When Pd2In3 (space group #164) (-2.4% uniaxial strain along [0001]) is calculated with r²SCAN, the cell volume per atom is 20 Å³/atom.